Computed values

Formula	System	Theory	Remark	Result
Br in place of one Ni atom 5.0 Å below the Ni/Si-terminated NiSi(010) surface	axes b < a < c	r2SCAN+rVV10 on rescaled rev-vdW-DF2 geometries	the same calculation in rev-vdW-DF2 missed its lab check on pure metals; metastable, as a structure with a displaced host atom lies lower	substitutional defect formation energy E_f (Br source: gaseous HBr − ½ H2, Ni sink: ferromagnetic solid Ni) 6.01 eV
gas-phase dissociative electron attachment e⁻ + SiF3(NEt2) → SiF2(NEt2)⁻ + F	-	PBE0-D3(BJ)//ωB97X-D3(BJ)	not checked against measurements	reaction threshold energy from thermochemistry at 0 K 5.06 eV